Simulation summary

| crystal | space group | functional | calculated minimum direct band gap (G0W0+SOC) [eV] | smallest vertical gap minus band gap by single-shot GW including spin-orbit effects [eV] |
|---|---|---|---|---|
| cubic Tl<sub>2</sub>Si<sub>2</sub>O<sub>5</sub> | Fm-3m | G0W0 from r²SCAN (with r²SCAN's spin-orbit coupling added) | 5.40 | 0.00 |
| wurtzite beryllium telluride | P6<sub>3</sub>mc | G0W0 from r²SCAN (with r²SCAN's spin-orbit coupling added) | 3.75 | 0.61 |
| tetragonal lithium metaborate | - | G0W0 from r²SCAN | 10.92 | 0.09 |
| In2Te3Se2 | C2/m | G0W0 from r²SCAN (with r²SCAN's spin-orbit coupling added) | 1.48 | 0.31 |
| β-cristobalite-type germania | I-42d | G0W0 from r²SCAN (with r²SCAN's spin-orbit coupling added) | 7.49 | 0.20 |
| hexagonal NaBC<sub>5</sub> | P-6m2 | G0W0 from r²SCAN | 1.02 | 0.21 |
| trigonal SrSiTeO<sub>6</sub> | P312 | G0W0 from r²SCAN (with r²SCAN's spin-orbit coupling added) | 6.88 | 0.20 |
| NaCl-type lithium iodide | - | G0W0 from r²SCAN (with r²SCAN's spin-orbit coupling added) | 6.16 | 0.00 |
| orthorhombic AlInMgS<sub>4</sub> | Imma | G0W0 from r²SCAN (with r²SCAN's spin-orbit coupling added) | 2.65 | 0.00 |
| cubic TaBiK<sub>2</sub>O<sub>6</sub> | Fm-3m | G0W0 from r²SCAN (with r²SCAN's spin-orbit coupling added) | 2.76 | 0.04 |
| rhombohedral NbBa<sub>2</sub>TlO<sub>6</sub> | R-3 | G0W0 from r²SCAN (with r²SCAN's spin-orbit coupling added) | 4.11 | 0.19 |
| trigonal Be<sub>2</sub>ZnTe<sub>3</sub> | P3m1 | G0W0 from r²SCAN (with r²SCAN's spin-orbit coupling added) | 3.45 | 0.83 |
| orthorhombic MoYB<sub>4</sub> | Pbam | G0W0 from r²SCAN (with r²SCAN's spin-orbit coupling added) | 0.50 | 0.10 |
| LaSbS4 | Pc | G0W0 from r²SCAN (with r²SCAN's spin-orbit coupling added) | 1.06 | 0.58 |
| trigonal GaIn<sub>3</sub>Ba<sub>2</sub>P<sub>4</sub> | P3m1 | G0W0 from r²SCAN (with r²SCAN's spin-orbit coupling added) | 0.60 | 0.00 |
| orthorhombic BeZn<sub>5</sub>Se<sub>4</sub>Br<sub>4</sub> | Cmm2 | G0W0 from r²SCAN (with r²SCAN's spin-orbit coupling added) | 3.92 | 0.00 |
| hexagonal AlBO<sub>3</sub> (aluminum orthoborate) | P-62c | G0W0 from r²SCAN | 9.89 | 0.27 |
| monoclinic Cd<sub>2</sub>YCsTe<sub>4</sub> | C2/m | G0W0 from r²SCAN (with r²SCAN's spin-orbit coupling added) | 2.81 | 0.08 |
| hexagonal WN<sub>2</sub> (tungsten dinitride) | P-6m2 | G0W0 from r²SCAN (with r²SCAN's spin-orbit coupling added) | 1.59 | 0.27 |
| orthorhombic SnRbCsBrCl<sub>5</sub> | Imm2 | G0W0 from r²SCAN (with r²SCAN's spin-orbit coupling added) | 4.93 | 0.00 |
| monoclinic indium germanate | - | G0W0 from r²SCAN (with r²SCAN's spin-orbit coupling added) | 4.81 | 0.00 |
| orthorhombic IrGeP | Pmn2<sub>1</sub> | G0W0 from r²SCAN (with r²SCAN's spin-orbit coupling added) | 0.98 | 0.60 |
| tetragonal AlInSb<sub>2</sub> | P-4m2 | G0W0 from r²SCAN (with r²SCAN's spin-orbit coupling added) | 1.17 | 0.00 |
| w-aluminum nitride | - | G0W0 from r²SCAN | 6.37 | 0.00 |
| rhombohedral ScNaS<sub>2</sub> | R-3m | G0W0 from r²SCAN | 4.35 | 0.95 |
| tetragonal Be<sub>2</sub>GeO<sub>4</sub> | I-42d | G0W0 from r²SCAN (with r²SCAN's spin-orbit coupling added) | 7.23 | 0.04 |
| orthorhombic Ga<sub>2</sub>ZnGeN<sub>4</sub> | Pmn2<sub>1</sub> | G0W0 from r²SCAN (with r²SCAN's spin-orbit coupling added) | 3.45 | 0.00 |
| KICl2 | Pnma | G0W0 from r²SCAN (with r²SCAN's spin-orbit coupling added) | 4.45 | 0.06 |
| Ba2SbI | R-3m | G0W0 from r²SCAN (with r²SCAN's spin-orbit coupling added) | 1.98 | 0.14 |
| trigonal NbInBr<sub>6</sub> | P312 | G0W0 from r²SCAN (with r²SCAN's spin-orbit coupling added) | 0.74 | 0.02 |
| rhombohedral Bi<sub>2</sub>SrLi<sub>2</sub>Na<sub>2</sub> | R-3m | G0W0 from r²SCAN (with r²SCAN's spin-orbit coupling added) | 1.03 | 0.02 |
| Cd2Ge2AsP3 | P2221 | G0W0 from r²SCAN (with r²SCAN's spin-orbit coupling added) | 1.29 | 0.00 |